crystal; system; functional; remark; core-level Mo 3d5/2 binding energy (from the Fermi level, calibrated to one measured line) [eV]; core-level Mo 3d5/2 binding-energy shift (relative to the substrate's own line) [eV]
Mo(110) (clean surface); "surface Mo atom (bonded to 10 Mo, and to 2 N and Mo of the adsorbate; 0.2 Å above the adsorbate-free surface's top heavy atom) beside reacted Mo(NtBu)2(NMe2)2 (split into C10H24MoN3 (on Mo) and C2H6N (on Mo)), coverage 0.65 per nm²"; PBEsol ΔSCF on r²SCAN+rVV10 geometries; "its lab check passed, but had no case like this; other products may be lower"; 227.91; 0.01